Relaxed structures from a DFT study of a P vacancy near the interface of pseudomorphic In0.5Ga0.5P on GaAs(001)

They can include metastable forms and reference structures, such as a clean host or a free molecule. Learned potentials proposed many of the starting structures, and made any amorphous part.

A periodic cell (As96Ga152In40P95, charge +1), relaxed in HSE06:
383
Lattice="11.3359 11.3359 0 -11.3359 11.3359 0 0 0 33.8213" pbc="T T T"
Ga 2.834 2.833 0.613
Ga -5.668 5.666 0.643
Ga 0 5.667 0.647
Ga 5.668 5.666 0.644
Ga -8.501 8.499 0.61
Ga -2.833 8.5 0.613
Ga 2.833 8.5 0.614
Ga 8.501 8.499 0.61
Ga -5.667 11.334 0.643
Ga 0 11.334 0.643
Ga 5.666 11.334 0.643
Ga 11.335 11.334 0.644
Ga -2.833 14.168 0.61
Ga 2.833 14.166 0.609
Ga 8.501 14.168 0.613
Ga 0 16.999 0.639
As 1.404 1.439 2.048
As -1.408 4.231 2.049
As -4.264 7.106 2.047
As 7.072 7.107 2.048
As -7.075 9.898 2.046
As -1.407 9.899 2.049
As 4.259 9.899 2.05
As -4.262 12.775 2.047
As 1.404 12.775 2.047
As 7.071 12.774 2.048
As -7.075 15.567 2.049
As -1.407 15.566 2.046
As 4.259 15.565 2.045
As 1.404 18.441 2.043
As -1.409 21.233 2.046
As 1.404 7.108 2.051
Ga -2.835 5.672 3.445
Ga 2.834 5.672 3.445
Ga -8.502 11.338 3.442
Ga -2.834 11.339 3.444
Ga 2.832 11.34 3.446
Ga 8.501 11.338 3.442
Ga -2.834 17.006 3.442
Ga 2.833 17.006 3.441
Ga 0 2.837 3.485
Ga -5.668 8.505 3.484
Ga 0 8.507 3.489
Ga 5.668 8.505 3.486
Ga -5.667 14.173 3.485
Ga 0 14.173 3.485
Ga 5.666 14.173 3.485
Ga 0 19.839 3.482
As -4.25 4.265 4.886
As 1.42 4.264 4.885
As -1.425 7.084 4.887
As 4.245 7.083 4.887
As -9.916 9.931 4.882
As -4.248 9.932 4.884
As 1.419 9.936 4.891
As 7.088 9.933 4.885
As -7.091 12.75 4.883
As -1.423 12.751 4.886
As 4.243 12.752 4.887
As 9.911 12.75 4.883
As -4.247 15.6 4.885
As 1.42 15.601 4.884
As -1.423 18.418 4.883
As 4.243 18.418 4.883
Ga -0.001 0.007 6.301
Ga -2.836 2.842 6.3
Ga 2.834 2.841 6.299
Ga -5.671 5.677 6.306
Ga -0.001 5.676 6.304
Ga 5.67 5.676 6.305
Ga -8.503 8.509 6.299
Ga -2.837 8.511 6.303
Ga 2.834 8.511 6.303
Ga 8.503 8.51 6.299
Ga -5.669 11.343 6.303
Ga -0.002 11.348 6.312
Ga 5.667 11.345 6.305
Ga -2.833 14.179 6.302
Ga 2.832 14.181 6.304
Ga 0 17.013 6.304
As 1.414 1.428 7.721
As -1.42 4.26 7.724
As 4.25 4.258 7.723
As -4.258 7.099 7.727
As 1.413 7.096 7.724
As 7.086 7.097 7.725
As -7.087 9.927 7.723
As -1.422 9.928 7.729
As 4.251 9.929 7.727
As 9.918 9.928 7.722
As -4.254 12.764 7.723
As 1.413 12.773 7.732
As 7.082 12.766 7.724
As -1.417 15.597 7.725
As 4.247 15.6 7.728
As 1.415 18.434 7.723
Ga -0.002 2.844 9.137
Ga -2.839 5.68 9.141
Ga 2.834 5.68 9.139
Ga -5.675 8.516 9.146
Ga -0.003 8.513 9.142
Ga 5.673 8.517 9.142
Ga -8.505 11.347 9.139
Ga -2.84 11.349 9.147
Ga 8.501 11.349 9.139
Ga 2.834 11.353 9.142
Ga -5.667 14.182 9.139
Ga 5.666 14.184 9.141
Ga -2.829 17.02 9.143
Ga 2.831 17.021 9.147
Ga 0.001 19.852 9.139
Ga 0 14.195 9.154
As -1.42 1.435 10.562
As -4.257 4.266 10.565
As 1.413 4.263 10.56
As -7.094 7.108 10.573
As -1.423 7.1 10.564
As 4.253 7.1 10.559
As -9.921 9.932 10.564
As -4.263 9.934 10.572
As 1.412 9.934 10.559
As 7.088 9.934 10.567
As -7.087 12.768 10.561
As -1.418 12.768 10.566
As 4.25 12.772 10.565
As -4.249 15.598 10.56
As 1.411 15.619 10.581
As -1.413 18.442 10.567
Ga -0.005 0.014 11.973
Ga -2.84 2.849 11.981
Ga 2.834 2.849 11.974
Ga -5.677 5.684 11.98
Ga -0.006 5.678 11.973
Ga 5.678 5.688 11.97
Ga -8.511 8.525 11.997
Ga -2.842 8.516 11.983
Ga 2.839 8.526 11.97
Ga 8.511 8.523 11.986
Ga -0.002 11.349 11.981
Ga -5.683 11.353 11.988
Ga 5.671 11.356 11.978
Ga -2.828 14.192 11.981
Ga 2.83 14.189 11.982
Ga 0.007 17.054 12.007
As 1.42 1.426 13.395
As -1.43 4.276 13.403
As 4.251 4.275 13.392
As -4.257 7.096 13.404
As 1.413 7.106 13.383
As 7.096 7.096 13.399
As -1.427 9.937 13.402
As 4.248 9.944 13.396
As -7.11 9.956 13.428
As 9.918 9.954 13.415
As -4.239 12.755 13.4
As 1.423 12.757 13.398
As 7.088 12.766 13.407
As -1.412 15.615 13.402
As 4.233 15.618 13.404
As 1.409 18.484 13.457
Ga -0.024 2.821 14.783
Ga -2.851 5.681 14.84
Ga 2.853 5.722 14.799
Ga -5.683 8.517 14.803
Ga -0.005 8.514 14.801
Ga 5.677 8.527 14.788
Ga -2.831 11.347 14.845
Ga 2.833 11.347 14.837
Ga 8.5 11.353 14.847
Ga -5.638 14.207 14.78
Ga 0.007 14.183 14.794
Ga 5.651 14.184 14.794
Ga -2.811 17.037 14.83
Ga 2.823 17.029 14.845
Ga -8.55 11.351 14.863
Ga 0.004 19.942 14.885
As 1.362 4.293 16.19
As -7.095 7.138 16.249
As -1.414 7.111 16.233
As 4.273 7.129 16.23
As -4.267 9.906 16.241
As 1.408 9.903 16.233
As 7.074 9.916 16.239
As -7.053 12.768 16.235
As -1.394 12.78 16.232
As 4.258 12.781 16.236
As -4.233 15.589 16.23
As 1.406 15.577 16.238
As 7.043 15.59 16.229
As -1.423 1.466 16.256
As -1.397 18.472 16.251
As -9.979 10.066 16.401
Ga 3.12 3.195 17.386
Ga 5.739 5.738 17.614
Ga 0.007 11.339 17.639
Ga 5.665 11.348 17.644
Ga 0.001 17.012 17.639
Ga 5.647 17.018 17.64
Ga -2.863 2.87 17.659
Ga -0.037 5.682 17.67
Ga -2.834 8.504 17.674
Ga 2.833 8.511 17.67
Ga 8.514 8.537 17.672
Ga -5.626 11.359 17.666
Ga -2.805 14.187 17.661
Ga 2.831 14.175 17.67
Ga 2.789 19.856 17.672
Ga -0.037 0.25 17.897
P -1.423 4.258 18.974
P 4.278 4.409 18.988
P -4.167 6.97 18.958
P 1.475 6.997 18.958
P -7.121 9.992 18.959
P -1.464 9.997 18.963
P 4.19 10.005 18.965
P 9.845 10.032 18.997
P -4.149 12.673 18.967
P 1.476 12.67 18.966
P 7.143 12.669 18.966
P -1.464 15.678 18.972
P 4.19 15.672 18.969
P 1.473 18.338 18.976
P -4.166 18.372 18.981
In 0.134 2.412 19.965
Ga -2.795 5.613 20.397
Ga 2.788 5.638 20.409
In -5.628 8.453 20.386
In 0.004 8.493 20.373
In 5.64 8.491 20.376
Ga -2.805 11.323 20.414
Ga 2.831 11.333 20.407
Ga 8.469 11.32 20.442
In -5.622 14.157 20.354
In 0.006 14.168 20.374
In 5.663 14.16 20.367
Ga -2.827 17.005 20.409
Ga 2.834 16.995 20.41
In -0.026 19.826 20.354
Ga -8.244 11.057 20.689
P 1.487 4.031 21.604
P 9.836 12.77 21.725
P -4.118 4.212 21.791
P -1.526 7.069 21.786
P 4.1 7.07 21.792
P -4.103 9.88 21.798
P 1.543 9.89 21.8
P 7.176 9.877 21.817
P -7.178 12.778 21.808
P -1.532 12.768 21.807
P 4.123 12.766 21.802
P -4.124 15.567 21.806
P 1.543 15.564 21.807
P -1.543 18.436 21.813
P 4.135 18.424 21.808
P -9.825 9.841 21.859
In 0.021 5.539 23.084
Ga -2.8 2.811 23.193
Ga 2.784 2.825 23.204
In 5.655 5.659 23.201
Ga -2.811 8.467 23.233
Ga 2.821 8.475 23.231
Ga 8.486 8.492 23.241
In -5.626 11.301 23.228
In 0.007 11.324 23.205
In 5.65 11.324 23.212
In 11.3 11.354 23.206
Ga -2.827 14.164 23.236
Ga 2.835 14.16 23.239
In -0.001 16.993 23.205
In 5.684 16.977 23.202
Ga 2.853 19.782 23.282
P -1.515 4.229 24.607
P 4.115 4.229 24.602
P 1.509 7.001 24.565
P -4.129 7.062 24.629
P -7.189 9.909 24.639
P -1.522 9.904 24.627
P 4.123 9.9 24.632
P 9.802 9.908 24.632
P -9.808 12.728 24.628
P -4.128 12.744 24.64
P 1.532 12.738 24.636
P 7.217 12.732 24.606
P -1.53 15.583 24.638
P 4.146 15.577 24.634
P -4.149 18.399 24.635
P 1.527 18.386 24.657
Ga -2.818 5.645 26.037
Ga 2.822 5.646 26.031
In 0.009 8.447 26.013
Ga 8.498 11.324 26.048
In 5.686 14.148 26.038
In -5.685 14.159 26.042
In -0.001 2.819 26.05
In -5.654 8.48 26.058
In 5.66 8.49 26.053
Ga -8.502 11.324 26.055
Ga -2.824 11.315 26.054
Ga 2.83 11.317 26.052
In 0.002 14.158 26.054
Ga -2.841 16.992 26.054
Ga 2.845 16.979 26.065
In -0.003 19.829 26.058
P 1.521 9.889 27.443
P -4.129 4.241 27.455
P 1.528 4.241 27.462
P -1.524 7.059 27.457
P 4.127 7.057 27.452
P -9.806 9.914 27.467
P -4.134 9.912 27.468
P 7.194 9.913 27.463
P -7.199 12.735 27.467
P -1.528 12.734 27.465
P 4.145 12.732 27.455
P 9.806 12.732 27.464
P -4.15 15.578 27.458
P 1.53 15.577 27.472
P -1.534 18.403 27.466
P 4.144 18.402 27.469
In 0.002 5.654 28.902
Ga -2.826 8.486 28.864
Ga 2.83 8.485 28.859
In -5.666 11.325 28.904
In 0.003 11.31 28.89
In 5.667 11.325 28.903
Ga -8.504 14.16 28.869
Ga -2.839 14.158 28.863
Ga 2.841 14.153 28.864
Ga 8.505 14.158 28.867
In -5.676 16.993 28.898
In 0 16.994 28.903
In 5.679 16.987 28.899
Ga -2.837 19.829 28.867
Ga 2.838 19.827 28.87
In 0 22.662 28.906
P -1.542 4.222 30.299
P 4.123 4.223 30.3
P -4.122 7.093 30.296
P 1.541 7.094 30.298
P -7.209 9.892 30.3
P -1.541 9.888 30.297
P 4.121 9.887 30.292
P 9.791 9.891 30.299
P -9.795 12.764 30.301
P -4.127 12.764 30.299
P 1.542 12.754 30.288
P 7.21 12.763 30.297
P -1.547 15.558 30.294
P 4.129 15.557 30.295
P -4.132 18.43 30.294
P 1.542 18.432 30.298
In 0.001 2.828 31.735
Ga -2.832 5.661 31.7
Ga 2.833 5.662 31.701
In -5.664 8.494 31.729
In 0.002 8.494 31.732
In 5.665 8.495 31.729
Ga -8.501 11.33 31.7
Ga -2.832 11.328 31.697
Ga 2.833 11.326 31.695
Ga 8.501 11.33 31.699
In -5.668 14.164 31.732
In 0.001 14.158 31.721
In 5.67 14.163 31.732
Ga -2.837 16.997 31.695
Ga 2.837 16.996 31.695
In 0 19.832 31.731
P -4.195 4.33 33.137
P 1.472 4.332 33.139
P -1.474 6.997 33.138
P 4.192 6.998 33.138
P -9.863 9.999 33.136
P -4.194 9.998 33.136
P 1.473 9.998 33.137
P 7.138 9.998 33.135
P -7.142 12.666 33.138
P -1.473 12.665 33.134
P 4.192 12.663 33.133
P 9.86 12.665 33.138
P -4.196 15.667 33.136
P 1.472 15.663 33.13
P -1.476 18.332 33.134
P 4.194 18.332 33.134

A periodic cell (As96Ga152In40P95, net moment 1 μB), relaxed in HSE06:
383
Lattice="11.3359 11.3359 0 -11.3359 11.3359 0 0 0 33.8213" pbc="T T T"
Ga -2.833 2.832 0.613
Ga -5.666 5.666 0.642
Ga 0.001 5.667 0.645
Ga -8.5 8.499 0.608
Ga -2.832 8.5 0.611
Ga 2.835 8.501 0.612
Ga -11.335 11.334 0.643
Ga -5.666 11.333 0.641
Ga 0.002 11.334 0.641
Ga 5.668 11.334 0.643
Ga -8.501 14.169 0.611
Ga -2.831 14.168 0.607
Ga 2.835 14.167 0.608
Ga -5.667 17.003 0.641
Ga 0.001 17 0.637
Ga -2.834 19.836 0.609
As 1.405 1.439 2.047
As -1.408 4.231 2.049
As -4.263 7.107 2.047
As 1.405 7.108 2.05
As 7.073 7.107 2.046
As -7.075 9.898 2.045
As -1.406 9.899 2.047
As 4.26 9.899 2.049
As -4.261 12.775 2.044
As 1.405 12.775 2.047
As 7.071 12.775 2.048
As -7.074 15.567 2.047
As -1.406 15.566 2.045
As 4.26 15.566 2.046
As 1.405 18.441 2.043
As -1.408 21.234 2.046
Ga -2.836 5.671 3.446
Ga 2.834 5.671 3.446
Ga -8.502 11.338 3.443
Ga -2.835 11.339 3.444
Ga 2.832 11.339 3.447
Ga 8.501 11.337 3.444
Ga -2.834 17.006 3.443
Ga 2.832 17.006 3.442
Ga -0.001 2.836 3.486
Ga -5.669 8.504 3.485
Ga -0.001 8.506 3.489
Ga 5.667 8.504 3.486
Ga -5.668 14.172 3.484
Ga -0.001 14.172 3.485
Ga 5.665 14.172 3.488
Ga -0.001 19.839 3.483
As -4.251 4.265 4.887
As 1.419 4.263 4.886
As -1.427 7.083 4.888
As 4.244 7.082 4.887
As -9.917 9.931 4.883
As -4.25 9.932 4.884
As 1.417 9.934 4.891
As 7.087 9.931 4.886
As -7.093 12.75 4.884
As 9.911 12.75 4.885
As -1.426 12.751 4.886
As 4.241 12.752 4.89
As -4.248 15.599 4.885
As 1.418 15.601 4.885
As -1.425 18.417 4.884
As 4.242 18.418 4.884
Ga -0.002 0.005 6.306
Ga -2.837 2.84 6.304
Ga 2.831 2.839 6.303
Ga -5.673 5.676 6.309
Ga -0.003 5.674 6.308
Ga 5.666 5.673 6.309
Ga -8.505 8.508 6.303
Ga -2.84 8.51 6.306
Ga 2.831 8.508 6.307
Ga 8.5 8.507 6.304
Ga -5.672 11.342 6.307
Ga -0.006 11.346 6.314
Ga 5.665 11.342 6.309
Ga -2.837 14.176 6.305
Ga 2.828 14.18 6.308
Ga -0.003 17.011 6.308
As 1.411 1.427 7.725
As -1.422 4.258 7.726
As 4.247 4.256 7.726
As -4.261 7.099 7.73
As 1.411 7.094 7.727
As 7.082 7.094 7.728
As -7.091 9.927 7.725
As -1.427 9.928 7.73
As 4.248 9.926 7.729
As 9.916 9.926 7.726
As -4.258 12.763 7.726
As 1.405 12.772 7.734
As 7.08 12.763 7.727
As -1.421 15.595 7.727
As 4.244 15.599 7.73
As 1.411 18.433 7.726
Ga -0.005 2.843 9.146
Ga -2.841 5.679 9.145
Ga 2.829 5.675 9.147
Ga -0.008 8.511 9.145
Ga 5.667 8.51 9.149
Ga -8.508 11.346 9.147
Ga 2.827 11.35 9.144
Ga 8.499 11.346 9.147
Ga -5.675 14.177 9.148
Ga 5.663 14.182 9.145
Ga -2.836 17.013 9.15
Ga -0.003 19.85 9.148
Ga -5.679 8.516 9.153
Ga -2.846 11.347 9.153
Ga -0.011 14.189 9.161
Ga 2.827 17.02 9.153
As -1.422 1.431 10.568
As -4.261 4.264 10.566
As 1.409 4.259 10.567
As -7.1 7.109 10.578
As -1.427 7.099 10.566
As 4.247 7.094 10.566
As -9.926 9.932 10.57
As -4.27 9.936 10.577
As 1.407 9.932 10.56
As 7.084 9.928 10.568
As -7.094 12.766 10.569
As -1.433 12.769 10.575
As 4.244 12.769 10.563
As -4.258 15.594 10.566
As 1.406 15.613 10.581
As -1.419 18.436 10.569
Ga -0.003 0.017 11.99
Ga -2.841 2.848 11.987
Ga 2.824 2.844 11.993
Ga -5.679 5.684 11.983
Ga -0.009 5.68 11.982
Ga 5.665 5.675 11.985
Ga -8.515 8.528 12.009
Ga -2.847 8.516 11.987
Ga 2.827 8.518 11.977
Ga 8.504 8.514 11.993
Ga -0.01 11.348 11.982
Ga -5.688 11.354 12.004
Ga 5.663 11.35 11.979
Ga -2.855 14.181 12.004
Ga 2.826 14.185 11.987
Ga -0.003 17.041 12.009
As 1.414 1.424 13.417
As -1.432 4.274 13.405
As 4.239 4.268 13.407
As -4.263 7.097 13.405
As 1.414 7.098 13.392
As 7.088 7.088 13.402
As -1.435 9.942 13.403
As 4.242 9.938 13.395
As 9.913 9.945 13.414
As -7.121 9.963 13.44
As -4.28 12.766 13.435
As 1.418 12.753 13.4
As 7.081 12.76 13.401
As -1.424 15.606 13.405
As 4.233 15.613 13.405
As 1.404 18.469 13.451
Ga -0.01 2.851 14.809
Ga -2.849 5.684 14.84
Ga 2.833 5.693 14.829
Ga -5.686 8.523 14.805
Ga -0.008 8.516 14.796
Ga 5.664 8.516 14.794
Ga -2.848 11.349 14.846
Ga 2.831 11.342 14.84
Ga 8.494 11.347 14.843
Ga -0.002 14.178 14.798
Ga 5.656 14.182 14.797
Ga -2.832 17.017 14.839
Ga 2.823 17.025 14.847
Ga -8.53 11.373 14.905
Ga -5.717 14.184 14.854
Ga -0.003 19.921 14.88
As -1.424 1.457 16.238
As 1.398 4.268 16.22
As -7.092 7.132 16.248
As -1.419 7.124 16.228
As 4.264 7.119 16.231
As -4.282 9.916 16.247
As 1.406 9.9 16.234
As 7.07 9.905 16.235
As -1.405 12.779 16.235
As 4.26 12.777 16.235
As -4.26 15.58 16.24
As 1.403 15.572 16.237
As 7.055 15.583 16.229
As -1.41 18.456 16.247
As -7.164 12.834 16.341
As -9.984 10.036 16.38
Ga -0.025 5.673 17.625
Ga 5.692 5.703 17.634
Ga 0.002 11.338 17.635
Ga 5.67 11.343 17.643
Ga -5.672 11.386 17.636
Ga -0.007 17.005 17.637
Ga 5.656 17.013 17.636
Ga -2.84 2.863 17.66
Ga -2.84 8.512 17.667
Ga 2.83 8.498 17.674
Ga 8.486 8.502 17.674
Ga -2.827 14.182 17.665
Ga 2.832 14.171 17.668
Ga 2.785 19.848 17.671
Ga 2.736 2.944 17.82
Ga -0.079 0.173 17.864
P -1.382 4.245 18.957
P 4.239 4.398 18.975
P -4.153 6.96 18.954
P 1.478 6.985 18.957
P -7.118 9.981 18.954
P -1.466 9.999 18.963
P 4.193 10.003 18.962
P 9.814 9.986 18.988
P -4.174 12.672 18.966
P 1.476 12.668 18.964
P 7.154 12.665 18.96
P -1.472 15.672 18.971
P 4.196 15.667 18.965
P -4.189 18.349 18.978
P 1.471 18.326 18.973
In 0.34 2.436 19.801
In -5.646 14.19 20.337
In -0.024 19.821 20.347
Ga -2.763 5.596 20.38
Ga 2.827 5.643 20.419
In -5.62 8.447 20.375
In 0.013 8.488 20.358
In 5.658 8.502 20.374
Ga -2.817 11.33 20.401
Ga 2.836 11.332 20.403
Ga 8.507 11.34 20.436
In 0.003 14.166 20.368
In 5.676 14.156 20.358
Ga -2.834 17.004 20.407
Ga 2.837 16.99 20.405
Ga -8.232 11.062 20.678
P -1.408 1.481 21.635
P 1.504 4.057 21.617
P -4.097 4.206 21.778
P -1.516 7.068 21.78
P 4.115 7.097 21.802
P -9.819 9.843 21.847
P -4.102 9.878 21.794
P 1.545 9.891 21.796
P 7.199 9.896 21.81
P -7.172 12.782 21.807
P -1.535 12.767 21.802
P 4.131 12.767 21.797
P -4.123 15.564 21.807
P 1.545 15.56 21.804
P -1.541 18.434 21.811
P 4.143 18.417 21.802
Ga -2.747 2.797 23.142
In 0.038 5.549 23.082
In -0.032 0.042 23.17
Ga 2.79 2.838 23.199
In -5.636 5.634 23.186
In 5.662 5.667 23.194
Ga -2.805 8.466 23.22
Ga 2.831 8.488 23.232
Ga 8.495 8.501 23.233
In -5.624 11.306 23.217
In 0.008 11.325 23.195
In 5.665 11.329 23.204
Ga -2.826 14.166 23.23
Ga 2.842 14.159 23.231
In 0.001 16.992 23.198
Ga 2.858 19.784 23.267
P -1.505 4.23 24.594
P 4.127 4.236 24.604
P 1.518 7.013 24.569
P -4.122 7.06 24.622
P -7.184 9.909 24.632
P -1.519 9.904 24.622
P 4.134 9.913 24.633
P 9.819 9.922 24.615
P -9.8 12.73 24.619
P -4.124 12.743 24.638
P 1.535 12.738 24.631
P 7.247 12.74 24.581
P -1.526 15.583 24.636
P 4.157 15.577 24.626
P -4.139 18.407 24.632
P 1.534 18.386 24.649
In 0.008 2.821 26.037
Ga -2.809 5.641 26.023
Ga 2.831 5.652 26.026
In -5.649 8.479 26.046
In 0.014 8.453 26.01
In 5.668 8.495 26.047
Ga -8.498 11.326 26.044
Ga -2.82 11.315 26.047
Ga 2.838 11.324 26.048
Ga 8.51 11.329 26.032
In 5.707 14.146 26.017
In -5.678 14.163 26.037
In 0.007 14.158 26.047
Ga -2.834 16.997 26.047
In 0.005 19.838 26.041
Ga 2.853 16.979 26.054
P -4.121 4.242 27.449
P 1.527 9.895 27.442
P 4.158 12.74 27.446
P 1.535 4.244 27.457
P -1.52 7.06 27.451
P 4.135 7.064 27.451
P -9.799 9.915 27.462
P -4.13 9.911 27.463
P 7.204 9.92 27.455
P -7.194 12.737 27.461
P -1.524 12.734 27.462
P 9.814 12.736 27.457
P -4.142 15.581 27.456
P 1.538 15.579 27.466
P -1.524 18.411 27.458
P 4.15 18.403 27.464
Ga -2.824 2.823 28.86
In -5.652 5.651 28.89
In 0.007 5.655 28.895
Ga -8.494 8.492 28.863
Ga -2.822 8.485 28.857
Ga 2.835 8.489 28.855
In -5.662 11.326 28.896
In 0.008 11.313 28.886
In 5.675 11.328 28.894
Ga -8.5 14.162 28.862
Ga -2.834 14.16 28.858
Ga 2.85 14.156 28.856
In -5.67 16.996 28.893
In 0.006 16.998 28.894
Ga -2.83 19.833 28.859
In 0.005 22.665 28.897
P -1.538 4.224 30.296
P 4.127 4.225 30.296
P -4.118 7.093 30.293
P 1.545 7.096 30.294
P -7.206 9.893 30.296
P -1.538 9.889 30.293
P 4.127 9.891 30.288
P 9.797 9.894 30.296
P -9.791 12.766 30.297
P -4.123 12.765 30.295
P 1.549 12.757 30.283
P 7.215 12.765 30.294
P -1.541 15.561 30.289
P 4.134 15.56 30.292
P -4.125 18.434 30.29
P 1.547 18.433 30.295
In 0.004 2.829 31.73
Ga -2.828 5.661 31.696
Ga 2.836 5.663 31.696
In -5.661 8.494 31.724
In 0.004 8.495 31.728
In 5.67 8.497 31.724
Ga -8.498 11.331 31.696
Ga -2.83 11.328 31.692
Ga 2.838 11.328 31.691
Ga 8.505 11.331 31.696
In -5.665 14.165 31.727
In 0.006 14.16 31.715
In 5.674 14.163 31.728
Ga -2.832 16.999 31.69
Ga 2.84 16.997 31.692
In 0.004 19.833 31.727
P -4.192 4.331 33.135
P 1.475 4.332 33.137
P -1.472 6.998 33.136
P 4.195 7 33.135
P -9.861 9.999 33.134
P -4.192 9.998 33.133
P 1.476 9.999 33.133
P 7.141 9.999 33.133
P -7.14 12.667 33.135
P -1.47 12.666 33.129
P 4.195 12.665 33.132
P 9.863 12.666 33.136
P -4.193 15.668 33.132
P 1.475 15.664 33.128
P -1.473 18.334 33.131
P 4.197 18.333 33.132
